Computed values

amorphous HfO$_2$ layer between (001)-oriented Ti$_3$AlC electrodes, O atom (bonded to 3 Hf at 2.03 to 2.27 Å and 1 La at 2.28 Å; bonded to the added La; 3.4 Å into the amorphous HfO2 from the electrode's outer plane) at La on Hf's site (2.7 Å into the amorphous HfO2 from the electrode's outer plane) in a stack / PBEsol ΔSCF on r2SCAN geometries (remark: atoms' shifts narrowly missed their lab check; one small model of the interface; the stack's own moments are left out; the shift's zero is unsure by a few tenths of an eV) / O 1s XPS chemical shift from the mean binding energy 3–5.5 Å from the metal electrode in defect-free amorphous HfO$_2$: -0.22 eV / initial-state component of the O 1s CLS vs. the mean line in defect-free a-HfO$_2$ at 3–5.5 Å from the metal: -0.07 eV / final-state relaxation contribution to the O 1s BE shift relative to the average for atoms 3 to 5.5 Å from the metal in pristine amorphous HfO$_2$: -0.15 eV
a-SiO$_2$ on a-InGaZnO$_4$, O atom (bonded to 2 Si at 1.63 Å with an angle of 131°; 4.9 Å from the defect's centre; 5.5 Å into the amorphous SiO2 from the other interface) at an O vacancy (charge 0; 3.0 Å into the amorphous SiO2 from the interface) in a stack / HSE06 ΔSCF (remark: atoms' shifts narrowly missed their lab check; one small model of the interface; includes this model's interface dipole) / O 1s core-level shift with respect to the mean binding energy in the interior of a-InGaZnO$_4$ without the defect: 1.50 eV
low-cristobalite SiO$_2$ (101) facet terminated by single silanols at 4.9/nm², O atom (in GeH3O3; bonded to 2 O) of the adsorbed product of the step O-GeH3* + O3 → O-GeH2(OOOH)* (earlier: Ge2H6 binds at O-H and loses GeH3 as GeH4; GeH3 = germyl), adsorbed at an areal density of 0.61/nm² / PBEsol ΔSCF on r2SCAN+rVV10 geometries (remark: not checked against measurements; the product may have lower forms; less sure, as electrons probably drifted into a level that the hole pulls down) / ΔE$_B$(O 1s) vs. gaseous O$_3$ (O bonded to 2 O): -6.20 eV
amorphous ternary oxide containing indium and zinc in a mole ratio of 1 to 2, O atom (of a hydroxyl; neighbours Zn at 2.04 Å (which has 4 O), In at 2.16 Å (6 O), Zn at 2.20 Å (5 O); H at 0.974 Å; 0.97 Å from the defect) at interstitial H (charge +1; as a hydroxyl; nearest metals Zn at 2.4 Å, Zn at 2.5 Å, Zn at 2.5 Å, In at 2.6 Å and Zn at 2.6 Å) / LAK ΔSCF on r2SCAN geometries (remark: a learned potential made the glass; without the cell's charged background, about 0.2 eV higher per unit of positive charge) / O 1s core-level shift (CLS) from the mean O binding energy in the pristine film: 2.24 eV
(0001)-oriented hexagonal La$_2$O$_3$ with a hydroxylated surface carrying 10.0 OH sites per nm², surface O atom (bonded to 4 La; 3.4 Å below the adsorbate-free surface's top heavy atom) beside reacted ClF3 (split into ClF2 (on La) and F (on La)), adsorbed at an areal density of 0.83/nm² / PBEsol ΔSCF on r2SCAN+rVV10 geometries (remark: its lab check passed, but had no case like this; one of several forms of this termination; the surface is metastable, as it has a lower form; the substrate's O line converged slowly; other products may be lower; a little less sure, as it converged slowly) / binding energy offset of the oxygen 1s photoemission peak from the substrate's own peak: -0.30 eV
amorphous In2O3, hydroxyl's O at interstitial H (charge +1) / r2SCAN ΔSCF (remark: a learned potential made the glass; without the cell's charged background, about 0.2 eV higher per unit of positive charge; some sites aren't minima in HSE06; some sites include a lasting rearrangement of the glass) / ΔE$_B$(O 1s) relative to the O average in the defect-free film (mean of 29 sites): 1.62 eV / shift in O 1s core-electron binding energy (ΔCEBE) from the O average of the film without defects, minimum of 29 sites: 0.90 eV / XPS binding-energy shift of O 1s from the oxygen average in the defect-free film (highest value among 29 sites): 2.38 eV / avg. ΔBE(O 1s) (6 sites bonded to 2 In, vs. mean O BE of the defect-free film): 1.35 eV / avg. ΔBE(O 1s) (22 sites bonded to 3 In, vs. mean O BE of the defect-free film): 1.70 eV
B4 zinc oxide, Al$_\text{Zn}$-Cu$_\text{Zn}$ complex, charge 0, atom: O with 1 Al at 1.80 Å and 3 Zn at 2.02 to 2.03 Å, 1.8 Å from the defect / r2SCAN ΔSCF (remark: such values missed their lab check) / change in oxygen 1s binding energy from its perfect-crystal value: 0.64 eV / initial-state term of ΔE$_B$(O 1s) (defective minus perfect crystal): 0.37 eV / final-state contribution to the O 1s core-level shift relative to the perfect crystal: 0.27 eV
amorphous Al2O3 on β-Ga2O3(-201), O atom (bonded to 3 Al at 1.76 to 1.83 Å; 2.9 Å from the defect's centre; 3.3 Å into the amorphous Al2O3 from the interface) at an O vacancy with added H (charge +3; 1.6 Å into the amorphous Al2O3 from the interface) in a stack / PBEsol ΔSCF on HSE06 geometries (remark: atoms' shifts narrowly missed their lab check; one small model of the interface; the glass has partly ordered; includes a wider rearrangement of the stack; atoms move off their sites; the passivant doesn't stay bonded at the defect; includes this model's interface dipole) / O 1s core-level shift (CLS) relative to the mean line inside the defect-free β-Ga$_2$O$_3$: 1.07 eV / initial-state part of the O 1s shift (relative to the mean line inside the β-Ga2O3 without the defect): -0.05 eV / final-state (screening) part of the O 1s shift (relative to the mean line inside the β-Ga2O3 without the defect): 1.12 eV
TiN(111), with a full layer of NH in the places of the next N, O atom (bonded to O, and to Ti of the surface; one of 2 alike) of intact adsorbed O2, coverage 1.08 per nm² / r2SCAN ΔSCF on r2SCAN+rVV10 geometries (remark: not checked against measurements; an idealized termination; a bond of the surface opens) / XPS chemical shift of O 1s vs. O bonded to 2 H in H$_2$O(g) (adsorbate-free surface work function added): -6.37 eV / oxygen 1s chemical shift (initial-state part, relative to oxygen bonded to 2 H in H$_2$O vapour, after adding the work function of the surface without adsorbates): -1.43 eV / final-state (FS) term of the O 1s CLS (ref. O bound to 2 H in H$_2$O gas, adsorbate-free surface WF added): -4.94 eV
a-HfO$_2$ on a-SiO$_2$, O atom (bonded to 1 H at 0.96 Å and 3 Hf at 2.21 to 2.62 Å; bonded to the added H; 1.7 Å into the amorphous HfO2 from the interface) at an O vacancy with added H (charge +3; 0.9 Å into the amorphous HfO2 from the interface) in a stack / PBEsol ΔSCF on HSE06 geometries (remark: atoms' shifts narrowly missed their lab check; one small model of the interface; includes a wider rearrangement of the stack; atoms move off their sites; the passivant doesn't stay bonded at the defect) / O 1s core-level shift with respect to the mean binding energy in the interior of a-HfO$_2$ without the defect: 1.89 eV / initial-state contribution to the O 1s core-level shift relative to the mean line position inside defect-free amorphous HfO$_2$: 1.07 eV / final-state contribution to the O 1s core-level shift relative to the mean line inside defect-free amorphous HfO$_2$: 0.82 eV
Al$_2$O$_3$ on the cation-terminated (001) face of In$_{0.5}$Ga$_{0.5}$As, O atom (bonded to 4 Al at 1.77 to 2.15 Å; 4.8 Å from the defect's centre; 5.0 Å into the amorphous Al2O3 from the interface) at an O vacancy (charge +2; 0.8 Å into the amorphous Al2O3 from the interface) in a stack / PBEsol ΔSCF on HSE06 geometries (remark: atoms' shifts narrowly missed their lab check; one small model of the interface; the alloy is an ordered stand-in; atoms move off their sites) / defect-induced shift in the O 1s binding energy of the same atom: 1.21 eV / O 1s binding-energy shift excluding final-state screening, vs. the same atom with no defect: 1.43 eV / final-state contribution to the O 1s core-level shift relative to the same atom without the defect: -0.22 eV
alpha-quartz germania (P3$_1$21), P$_\text{Ge}$-V$_\text{Ge}$ complex, charge -3, atom: O with 1 P at 1.47 Å, 1.5 Å from the defect / PBEsol ΔSCF on r2SCAN geometries (remark: such values missed their lab check) / change in oxygen 1s binding energy from its perfect-crystal value: -2.79 eV
m-hafnia, Sc$_\text{Hf}$-Cu$_\text{i}$ complex, charge -2, atom: O with 1 Cu at 2.00 Å, 2 Hf at 2.11 to 2.12 Å, 1 Sc at 2.12 Å and 1 O at 2.55 Å, 2.0 Å from the defect / r2SCAN ΔSCF (remark: such values missed their lab check) / O 1s XPS chemical shift vs. the equivalent site in the defect-free crystal: -0.82 eV / O 1s core-level shift with respect to the site-averaged pristine bulk value: -1.07 eV / O 1s initial-state CLS vs. the equivalent site in defect-free bulk: -0.38 eV / ΔE$_B$(O 1s) due to final-state effects (vs. the same site in the pristine host): -0.44 eV
Al$_2$O$_3$/Al$_{0.25}$Ga$_{0.75}$N(0001) interface, O atom (bonded to 3 Al at 1.79 to 1.83 Å; 3.2 Å from the defect's centre; 2.9 Å into the amorphous Al2O3 from the interface at the Ga face (0001) of Al0.25Ga0.75N) at a Ga dangling bond (backed by three N) with added F (charge 0; 0.2 Å into the Al0.25Ga0.75N from the interface at the Ga face (0001) of Al0.25Ga0.75N) in a stack / HSE06 ΔSCF (remark: atoms' shifts narrowly missed their lab check; one small model of the interface; the glass has partly ordered) / defect-induced shift in the O 1s binding energy of the same atom: -0.29 eV
a-HfO$_2$ on a-In$_3$GaZn$_2$O$_8$, O atom (bonded to 2 Hf at 2.00 to 2.06 Å and 1 Zn at 2.01 Å; 1.0 Å from the defect's centre; 0.9 Å into the amorphous HfO2 from the interface) at an O vacancy (charge +2; 0.1 Å into the amorphous HfO2 from the interface) in a stack / HSE06 ΔSCF (remark: atoms' shifts narrowly missed their lab check; one small model of the interface; includes a wider rearrangement of the stack; atoms move off their sites) / O 1s core-level shift with respect to the mean binding energy in the interior of a-HfO$_2$ without the defect: 0.93 eV
α-SnO (P4/nmm), K on Sn's site next to interstitial H, charge 0, atom: O with 3 Sn at 2.14 to 2.16 Å and 1 K at 2.60 Å, 2.6 Å from the defect / r2SCAN ΔSCF (remark: such values missed their lab check) / change in oxygen 1s binding energy from its perfect-crystal value: -0.39 eV / initial-state term of ΔE$_B$(O 1s) (defective minus perfect crystal): -0.53 eV / final-state contribution to the O 1s core-level shift relative to the perfect crystal: 0.14 eV
beta-gallium(III) oxide (C2/m), Se$_\text{O}$ center, charge +2, on the O site with 3 Ga at 1.84 to 1.94 Å, atom: O with 1 Se at 1.86 Å and 2 Ga at 1.94 to 2.13 Å, 1.9 Å from the defect / r2SCAN ΔSCF (remark: such values missed their lab check) / O 1s XPS chemical shift vs. the equivalent site in the defect-free crystal: 2.04 eV / O 1s core-level shift with respect to the site-averaged pristine bulk value: 1.81 eV / O 1s initial-state CLS vs. the equivalent site in defect-free bulk: 2.55 eV / ΔE$_B$(O 1s) due to final-state effects (vs. the same site in the pristine host): -0.51 eV
amorphous ternary oxide containing gallium and zinc in a mole ratio of 2 to 1, O atom (neighbours Ga at 1.81 Å (which has 4 O), Ga at 1.84 Å (5 O), Zn at 2.06 Å (4 O); 3.53 Å from the defect) at an O vacancy (charge 0; the missing O was bonded to 2 Ga and 1 Zn; nearest metals Ga at 1.4 Å, Ga at 1.6 Å, Zn at 2.4 Å, Ga at 3.1 Å and Ga at 3.3 Å) / LAK ΔSCF on r2SCAN geometries (remark: not checked against measurements; a learned potential made the glass) / O 1s core-level shift (CLS) from the mean O binding energy in the pristine film: -0.48 eV
adsorbate-free Cu(111), O atom (bonded to H and P; one of 2 alike) of intact adsorbed BuPO3H2, adsorbed at an areal density of 0.67/nm² / RPBE ΔSCF on r2SCAN+rVV10 geometries (remark: not checked against measurements) / core-level O 1s binding-energy shift (relative to O bonded to H and P in gaseous BuPO3H2, after adding the adsorbate-free surface's work function): -1.73 eV
amorphous In-Ga-Zn-O (In:Ga:Zn = 1:1:2), O atom (neighbours Zn at 1.97 Å (which has 4 O), Zn at 1.97 Å (4 O), Ga at 2.00 Å (5 O), Zn at 2.08 Å (4 O); 2.56 Å from the defect) at an O vacancy (charge +2; the missing O was bonded to 4 Zn; nearest metals Zn at 1.9 Å, Zn at 2.2 Å, Zn at 2.4 Å, Zn at 2.7 Å and Zn at 2.9 Å) / r2SCAN ΔSCF (remark: not checked against measurements; a learned potential made the glass; without the cell's charged background, about 0.2 eV higher per unit of positive charge) / O 1s core-level shift (CLS) from the mean O binding energy in the pristine film: 0.31 eV
amorphous Ga-Zn oxide (Ga:Zn = 1:2), O atom (neighbours Ga at 1.87 Å (which has 4 O), Zn at 1.89 Å (3 O), Zn at 1.92 Å (3 O); 2.69 Å from the defect) at an O vacancy holding one H (charge +1; as H on metal; the missing O was bonded to 1 Ga and 2 Zn; nearest metals Ga at 1.8 Å, Zn at 1.9 Å, Zn at 2.4 Å, Zn at 3.3 Å and Zn at 3.4 Å) / r2SCAN ΔSCF (remark: not checked against measurements; a learned potential made the glass; without the cell's charged background, about 0.2 eV higher per unit of positive charge) / O 1s core-level shift (CLS) from the mean O binding energy in the pristine film: 0.14 eV
La-doped HfO$_2$/SiO$_2$ dielectric stack on the (001) surface of silicon, O atom (bonded to 2 Si at 1.64 to 1.65 Å with an angle of 144°; 2.0 Å from the defect's centre; 0.1 Å into the Si from the Si/SiO2 interface at the channel's upper face) at a Si dangling bond (backed by two Si and one O) with added F (charge 0; 0.1 Å into the amorphous SiO2 from the Si/SiO2 interface at the channel's upper face) in a stack / r2SCAN ΔSCF on HSE06 geometries (remark: atoms' shifts narrowly missed their lab check; one small model of the interface) / defect-induced shift in the O 1s binding energy of the same atom: 0.17 eV
amorphous ternary oxide containing indium and gallium in a mole ratio of 1 to 5, O atom (of a hydroxyl; neighbours Ga at 1.90 Å (which has 4 O), In at 2.27 Å (6 O), In at 2.35 Å (6 O); H at 0.972 Å; 0.97 Å from the defect) at interstitial H (charge +1; as a hydroxyl; nearest metals Ga at 2.3 Å, In at 2.6 Å, Ga at 2.7 Å, In at 2.9 Å and In at 2.9 Å) / LAK ΔSCF on r2SCAN geometries (remark: a learned potential made the glass; without the cell's charged background, about 0.2 eV higher per unit of positive charge) / O 1s core-level shift (CLS) from the mean O binding energy in the pristine film: 2.04 eV
amorphous Ga-Zn oxide (Ga:Zn = 5:1), O atom (neighbours Ga at 1.89 Å (which has 5 O), Ga at 2.00 Å (5 O), Zn at 2.06 Å (5 O), Ga at 2.07 Å (5 O); 3.49 Å from the defect) at interstitial H (charge -1; as H on metal; nearest metals Ga at 1.6 Å, Ga at 2.7 Å, Ga at 3.2 Å, Ga at 3.2 Å and Zn at 3.4 Å) / LAK ΔSCF on r2SCAN geometries (remark: not checked against measurements; a learned potential made the glass; usually not the lowest form at this charge; includes a lasting rearrangement of the glass; without the cell's charged background, about 0.2 eV higher per unit of positive charge) / O 1s core-level shift (CLS) from the mean O binding energy in the pristine film: -0.77 eV
Si4O5N2 on Si(001), O atom (bonded to 2 Si at 1.62 to 1.67 Å with an angle of 129°; 1.9 Å from the defect's centre; 5.2 Å into the amorphous Si4O5N2 from the other interface) at a Si dangling bond (backed by two N and one O) with added F (charge 0; 4.1 Å into the amorphous Si4O5N2 from the interface) in a stack / r2SCAN ΔSCF on HSE06 geometries (remark: atoms' shifts narrowly missed their lab check; one small model of the interface) / O 1s core-level shift with respect to the mean binding energy in the interior of a-Si$_4$O$_5$N$_2$ without the defect: 0.53 eV
a-Al$_2$O$_3$ on a-InGa$_3$Zn$_2$O$_8$, O atom (bonded to 3 Al at 1.77 to 1.80 Å; 2.5 Å from the defect's centre; 3.7 Å into the amorphous Al2O3 from the interface) at interstitial O (charge -2; 2.8 Å into the amorphous Al2O3 from the interface) in a stack / HSE06 ΔSCF (remark: atoms' shifts narrowly missed their lab check; one small model of the interface; includes a wider rearrangement of the stack) / O 1s core-level shift with respect to the mean binding energy in the interior of a-Al$_2$O$_3$ without the defect: -1.50 eV
monolayer WS$_2$ capped with amorphous HfO$_2$, O atom (bonded to 3 Hf at 2.01 to 2.28 Å; 2.4 Å from the defect's centre; 3.7 Å into the amorphous HfO2 from the interface) at an O vacancy (charge +2; 2.1 Å into the amorphous HfO2 from the interface) in a stack / r2SCAN ΔSCF on HSE06+D3(BJ) geometries (remark: atoms' shifts narrowly missed their lab check; one small model of the interface; includes a wider rearrangement of the stack) / O 1s core-level shift with respect to the mean binding energy in the interior of a-HfO$_2$ without the defect: 0.70 eV
SiO$_2$/Si(001) (model 3), O atom (bonded to 2 Si at 1.61 to 1.67 Å with an angle of 134°; 3.0 Å from the defect's centre; 1.4 Å into the amorphous SiO2 from the interface) at a Si dangling bond (backed by three Si, a centre of the Pb family) with B in place of the Si (charge -1; spin moment 1 μB; 1.1 Å into the Si from the interface) in a stack / r2SCAN ΔSCF on HSE06 geometries (remark: atoms' shifts narrowly missed their lab check; one small model of the interface; the mean of any spin-split line) / O 1s core-level shift with respect to the mean binding energy in the interior of a-SiO$_2$ without the defect: -1.44 eV
adsorbate-free Ta(110), O atom (bonded to 3 Ta of the surface) of reacted NO (split into N (on Ta) and O (on Ta)), adsorbed at an areal density of 0.81/nm² / r2SCAN ΔSCF on r2SCAN+rVV10 geometries (remark: not checked against measurements; other products may be lower) / XPS chemical shift of O 1s vs. O bonded to 2 H in H$_2$O(g) (adsorbate-free surface work function added): -4.42 eV / oxygen 1s chemical shift (initial-state part, relative to oxygen bonded to 2 H in H$_2$O vapour, after adding the work function of the surface without adsorbates): 1.33 eV / final-state (FS) term of the O 1s CLS (ref. O bound to 2 H in H$_2$O gas, adsorbate-free surface WF added): -5.75 eV
amorphous In-Ga-Zn-O (In:Ga:Zn = 5:1:3), O atom (of a hydroxyl; neighbours Zn at 1.98 Å (which has 4 O), In at 2.23 Å (6 O); H at 0.980 Å; 0.98 Å from the defect) at interstitial H (charge -1; as a hydroxyl; nearest metals Zn at 2.4 Å, Zn at 2.5 Å, In at 2.7 Å, In at 3.0 Å and Zn at 3.1 Å) / LAK ΔSCF on r2SCAN geometries (remark: a learned potential made the glass; it may ionize in a larger cell; metals trap two of the electrons, and in HSE06 such forms are almost never as stable as charge +1; without the cell's charged background, about 0.2 eV higher per unit of positive charge) / O 1s core-level shift (CLS) from the mean O binding energy in the pristine film: 0.64 eV
bare diamond(100), with symmetric dimers (2×1), O atom (in CH3O; bonded to C, and to C of the surface) of reacted MeOH (split into CH3O (on C) and H (on C)), adsorbed at an areal density of 0.99/nm² / r2SCAN ΔSCF on r2SCAN+rVV10 geometries (remark: not checked against measurements; other products may be lower) / O 1s BE shift from O bonded to H and C in methanol vapor: -0.99 eV / initial-state part of the O 1s shift (relative to O bonded to H and C in gaseous MeOH): 1.57 eV / final-state (screening) part of the O 1s shift (relative to O bonded to H and C in gaseous MeOH): -2.56 eV
amorphous In-Ga-Zn oxide (In:Ga:Zn = 2:1:1), O atom (neighbours Ga at 1.88 Å (which has 4 O), Zn at 1.98 Å (4 O), Zn at 2.15 Å (5 O), In at 2.23 Å (6 O)), defect-free, quenched sample 8 / HSE06 ΔSCF on r2SCAN geometries (remark: not checked against measurements; a learned potential made the glass) / O 1s core-level shift (CLS) from the mean O binding energy in the pristine film: -0.30 eV